Task: estimate the r2SCAN result for ZnGa2SnN4 (P-42m).
Answer: ρ 6.37 g/cm3, E<sub>hull</sub> (compound itself excluded from the hull) 24 meV atom⁻¹ and E<sub>coh</sub> per atom 4.04 eV atom⁻¹